Task: estimate the LAK on r2SCAN geometries result for an O atom (bonded to 2 In, 1 Ga and 1 Zn at 1.85 to 2.47 Å) in underdense amorphous InGaZnO4 of density 4.75 g/cm³ (quenched sample no. 1, free of defects) (remark: such values missed their lab check; a learned potential made the glass).
Answer: ¹⁷O QCC (C_Q) -2.98 MHz

Q: What does r²SCAN give for an O atom (bonded to 1 In and 2 Ga; 2.73 Å from the defect) at an O vacancy holding one H (charge -1; as H on metal; the missing O was bonded to 2 In and 2 Ga; nearest metals Ga at 2.0 Å, In at 2.2 Å, In at 2.4 Å, Ga at 2.5 Å and Ga at 3.3 Å) in amorphous InGaO_x (In/Ga = 3/1) (remark: such values missed their lab check; a learned potential made the glass; it may ionize in a larger cell; metals trap two of the electrons, and in HSE06 such forms are almost never as stable as charge +1; includes a lasting rearrangement of the glass)?
A: The ¹⁷O QCC (C_Q) is 3.97 MHz and the asymmetry ηQ of the quadrupole coupling tensor is 0.42.

Q: What does HSE06 on r2SCAN geometries give for an O atom (bonded to 3 Ga; 2.84 Å from the defect) at interstitial H (charge +1; as a hydroxyl; nearest metals Ga at 2.4 Å, Ga at 2.5 Å, Ga at 2.6 Å, Ga at 2.6 Å and In at 2.7 Å) in amorphous oxide with a metal composition of In:Ga:Zn = 1:4:1 (remark: such values missed their lab check; a learned potential made the glass)?
A: The ¹⁷O QCC (C_Q) is 4.64 MHz.

Q: What does r²SCAN give for an O atom (neighbours Zn at 1.91 Å (which has 4 O), In at 2.09 Å (5 O), In at 2.16 Å (6 O), Ga at 2.31 Å (4 O); 2.34 Å from the defect) at an O vacancy (charge 0; the missing O was bonded to 1 In, 1 Ga and 2 Zn; nearest metals In at 1.5 Å, Ga at 1.8 Å, Zn at 1.8 Å, Zn at 2.8 Å and Ga at 3.7 Å) in amorphous oxide with a metal composition of In:Ga:Zn = 2:1:1 (remark: such values missed their lab check; a learned potential made the glass)?
A: The ¹⁷O QCC (C_Q) is 2.05 MHz and the asymmetry ηQ of the quadrupole coupling tensor is 0.77.